Formula & Symmetry & Method & Maximum spin moment within an atomic sphere [Bohr magnetons] \\
\hline
tetragonal CoGdSi3 & I4mm & r2SCAN & 7.02 \\